DFT results

optB88-vdW//rev-vdW-DF2 run on decomposition step of surface-bound cyclic C(CH₂CH₃)(O)CHCCHCH to cyclic C(CH₂CH₃)(O)CHCCCH plus adsorbed H on Ir(100) (remark: the same calculation in rev-vdW-DF2 missed its lab check) finished: activation energy from the adsorbed reactant = 0.54 eV
DD-PBE0 + transition-state theory with r2SCAN prefactors run on interstitial H in amorphous InGaZnO4 of low density (4.75 g/cm³), 168-atom sample no. 4 (remark: a learned potential made the glass; the activation energy is too high, to judge by measurements) finished: activation energy of the defect diffusion coefficient, charge +1, 100–400 °C = 1.09 eV, log₁₀(D₀ / cm² s⁻¹) for charge state +1, 100–400 °C = -1.7
HSE06 ΔSCF on r2SCAN geometries run on sapphire (aluminum oxide), magnesium–zirconium defect pair (Mg_Al–Zr_Al), charge 0, atom: Zr with 6 O at 1.95 to 2.18 Å, part of the defect (remark: such values missed their lab check, which had only other elements) finished: Zr 3d core-level shift with respect to Zr_Al in the +1 charge state = -0.53 eV
r2SCAN+rVV10 run on SiO₂(101) (α-cristobalite, 4.9 single silanols/nm²), reaction O-H* + Ta(OEt)5 → O-Ta(OEt)4* + EtOH (first ligand exchange), A_cell = 1.63 nm² finished: saddle-point distance R(H···O) of the bond formed in the reaction = 1.24 Å, saddle-point distance R(Ta···O) of the bond formed in the reaction = 2.26 Å, TS bond length of the scissile O-H bond = 1.15 Å, TS bond length of the scissile Ta-O bond = 2.10 Å
HSE06 on r2SCAN geometries run on amorphous indium zinc oxide with an atomic In:Zn ratio of 1:3, O atom (bonded to 4 Zn; 3.31 Å from the defect) at interstitial H (charge +1; as a hydroxyl; nearest metals Zn at 2.3 Å, Zn at 2.5 Å, In at 2.6 Å, In at 2.9 Å and Zn at 2.9 Å) (remark: such values missed their lab check; a learned potential made the glass; includes a lasting rearrangement of the glass) finished: ¹⁷O quadrupole coupling constant (C_Q) = -3.06 MHz
transition-state theory on RPBE with PBEsol's prefactor run on a single Zr adatom at an A step (with a square microfacet) of Ti(0001) (remark: the same calculation in r2SCAN+rVV10 missed its lab check on barriers; the prefactor is assumed, and may be tenfold off) finished: exchange-mediated step-descent rate per path, 25 °C = 680 s⁻¹, exchange-mediated step-descent rate per path, 100 °C = 56000 s⁻¹, exchange-mediated step-descent rate per path, 250 °C = 8.6e+06 s⁻¹, exchange-mediated step-descent rate per path, 400 °C = 1.4e+08 s⁻¹
r²SCAN run on amorphous indium gallium oxide with an atomic In:Ga ratio of 1:1, O atom (bonded to 1 In and 2 Ga at 1.85 to 2.07 Å), quenched structure 6, no defects (remark: such values missed their lab check; a learned potential made the glass) finished: ¹⁷O quadrupole coupling constant (C_Q) = 4.65 MHz, quadrupole asymmetry parameter η = 0.28
ωB97X-D3(BJ) run on transition state of the gas-phase abstraction Rh(cod)Cp + F → Rh(cyclo[CH2CH2CHCHCH2CHCHCH])Cp + HF, doublet path; cod: 1,5-cyclooctadiene finished: absolute frequency of the imaginary mode = 1440 cm⁻¹, length of the extra rhodium-fluorine bond connecting the two reaction partners = 2.78 Å, bond order (Mayer) of the additional Rh···F bonding interaction between the reactants = 0.19, sum of Hirshfeld charges on the atoms of the first reactant = 0.40 e, excess of spin-up over spin-down electrons on the first reactant's atoms = 0.94
r²SCAN run on diamond cubic Si (Fd-3m), Nb on Si's site finished: Nb dopant offset from the lattice site at q = 0 = 0.28 Å
r2SCAN + one-dimensional multiphonon theory with HSE06 coupling run on cubic Y2O3 (Ia-3), Co on Y's site, on the Y site with 6 O neighbours at a mean 2.28 Å, net spin 6 μB at charge +2 and 5 μB at charge +1, in a metastable form at charge +1 (remark: the same atoms are lower as another defect; the spin is unsure; one charge would lose its carrier to a band; the host also self-traps holes; from an extrapolated curve; such values missed their lab check badly, and real capture can be far faster) finished: direct nonradiative multiphonon hole capture cross section at T = 300 K, initial charge state +1 = 2.3e-22 cm²
r2SCAN+rVV10 run on a-HfO₂ surface at a coverage of 6.7 OH/nm², loss peak (mostly the O-H stretch of hydrogen-bonded OH bonded to two Hf) in the infrared difference spectrum (after less before, reacting groups only, field normal to the surface, 20 cm-1 line width) of the step O-H* + HfCl4 → O-HfCl3* + HCl, 1.2 nm² per periodic cell (remark: such values missed their lab check in r2SCAN+rVV10; one small patch, and a learned potential made the glass; the product may have lower forms) finished: harmonic wavenumber = 3528 cm⁻¹
r2SCAN+rVV10 with HSE06 band edges + a polaron self-interaction correction run on zinc telluride, potassium-for-zinc substitution (remark: spin-orbit coupling matters here, and is left out; may be too deep; a charge may not be stable; this method missed its lab check) finished: charge-state transition level (0/-) referenced to the VBM = 0.54 eV, charge-state transition level (0/-) under the CBM = 1.78 eV
r²SCAN run on amorphous oxide with a metal composition of In:Ga:Zn = 5:1:6, O atom (bonded to 3 In and 1 Zn; 3.45 Å from the defect) at interstitial H (charge +1; as a hydroxyl; nearest metals In at 2.6 Å, Zn at 2.7 Å, In at 2.8 Å, In at 2.8 Å and Ga at 2.9 Å) (remark: not checked against measurements; a learned potential made the glass; without the cell's charged background, about 0.2 eV higher per unit of positive charge; with the core hole its sign may differ) finished: initial-state contribution to the O 1s binding energy shift from the average over O atoms in the defect-free film = 0.55 eV, initial-state O 1s core-level shift (CLS) from the same atom's binding energy in the pristine structure = 0.58 eV
RPBE run on Ti diffusion along the Σ5 (001) twist grain boundary in fcc Al (remark: the same calculation in r2SCAN missed its lab check) finished: segregation energy from the energetically most favorable site in bulk aluminum (negative if exothermic) = -0.21 eV
PBEsol on r2SCAN+rVV10 geometries run on a shorted capacitor of polar (Pca21) Hf0.5Zr0.5O2 (111) between Ir(111) electrodes, 6 cation planes thick, ordered alloy, fcc Ir strained to fit the film, abrupt single-domain model, polarization counted from cubic fluorite, with 1/2 O removed and 1/2 F added for each outermost cation at its top interface, polarized toward the top interface (remark: not checked against measurements) finished: E_⊥ in the film (normal to the film plane, negative if opposing P) = -0.2 MV/cm
DD-r2SCAN run on wurtzite GaN (P63mc), O on N's site next to interstitial H, net spin 0 μB at charge +2 and 1 μB at charge +1, in a metastable form at charge +2 (remark: one charge is never the lowest (negative U); the pair isn't bound at some charges) finished: ΔQ (+2/+1) = 3.97 amu^½ Å, largest single-atom relaxation between charge states +2 and +1 = 0.41 Å
r²SCAN run on an extra O atom in amorphous Ta39Al14N47, in one cell, at the highest saddle of the easiest endless path, with nearby atoms Al 1.90, Al 1.94, Ta 1.99 Å away (remark: a learned potential made the glass) finished: atoms-in-molecules (AIM) net charge on the O atom = -1.45 e, approximate V̄_O per atom = 5.4 Å³, largest shift in a host atom's position (one nitrogen atom) = 0.62 Å
r2SCAN with a full core hole run on amorphous In-Ga-Zn oxide (In:Ga:Zn = 2:3:1), O atom (neighbours Ga at 1.94 Å (which has 5 O), Ga at 1.95 Å (5 O), Ga at 2.15 Å (5 O), In at 2.18 Å (5 O); 2.49 Å from the defect) at an O vacancy (charge 0; the missing O was bonded to 1 In and 2 Ga; nearest metals Ga at 1.5 Å, Ga at 1.5 Å, In at 2.3 Å, Ga at 2.7 Å and Ga at 3.5 Å), 1 eV broadening, energy scale calibrated to ZnO's measured peak (remark: such values missed their lab check; a learned potential made the glass) finished: oxygen K-edge photoabsorption onset (defined by σ reaching 0.25 Mb) = 532.25 eV, normalized first moment of the O K-edge XAS spectrum over 528–548 eV = 538.87 eV, O K-edge XANES peak energy (peak 1 of 2) = 535.0 eV, O K-edge absorption peak energy (2nd of 2 peaks) = 540.8 eV
HSE06 on r2SCAN geometries run on amorphous indium gallium oxide with an atomic In:Ga ratio of 1:5, O atom (bonded to 3 Ga at 1.81 to 2.11 Å), quenched structure 6, no defects (remark: such values missed their lab check; a learned potential made the glass) finished: ¹⁷O quadrupole coupling constant (C_Q) = 4.56 MHz
r²SCAN run on (Sr, Ge)-codoped w-GaN with Sr on 12.5% and Ge on 12.5% of cation sites, σ = 0, Ga₃₆Sr₆Ge₆N₄₈ SQS (one configuration), homogeneous P reversal, wurtzite → h-BN-like → inverted wurtzite (remark: not checked against measurements) finished: polarisation switching barrier = 433.5 meV per formula unit, ΔE(reversed − initial), same dopant site occupancy = -6.0 meV per formula unit, spontaneous polarization P_s (half the switched charge along c) = 125.5 μC cm⁻²
BEEF-vdW on rev-vdW-DF2 geometries run on fully OH-capped 4H-SiC(0001) surface, one OH per topmost Si, ordered monolayer of the aminosilane C16H34F3NSi (O-H* + R-SiMe2(NMe2) → O-SiMe2R* + HNMe2, R = 12,12,12-trifluorododecyl), areal density 3.05 nm⁻², 1-molecule supercell (remark: not checked against measurements; on the hexagonally stacked one of this polytype's two terraces; the reference surface relaxed to a lower form) finished: monolayer formation energy per molecule from the uncoated substrate and the vapor (negative values favorable) = -0.62 eV
r2SCAN+rVV10 run on La,F-codoped polar orthorhombic ZrO₂ (Pca2₁) with La on 6.25% of cation sites and F on 3.12% of anion sites, fully relaxed, one Zr₃₀La₂O₆₂F₂ SQS, lowest unconstrained polarization switching pathway found for 32 f.u. finished: V‡ per cation site = 34.82 Å³, theoretical E_g (at the transition state) = 4.5 eV
ωB97X-D3(BJ) run on the gas-phase silylation TaI5 + Si2Cl6 → Ta(SiCl3)I4 + SiCl3I (remark: an atom bridges the metal and another atom in the product) finished: Δ_rS(298 K, 1 bar) = 5.0 J/(mol K), reaction zero-point energy change ΔE_ZPE = 0.2 kJ/mol
r2SCAN+rVV10 run on wurtzite AlN(0001) capacitor with Ru(0001) electrodes under short-circuit boundary conditions, 8 cation planes thick, hcp Ru strained to fit the film, abrupt single-domain model, with 1/3 H added for each outermost cation at its top interface, polarized away from the top interface (remark: not checked against measurements) finished: polarization along the film normal for the mid-film geometry at zero electric field, with respect to the layered hexagonal structure = 135.5 μC cm⁻², out-of-plane strain at the film center relative to bulk with the same in-plane lattice parameters = 0.0 %, mean out-of-plane polar shift between the cation and anion sublattices in the bulk = 0.59 Å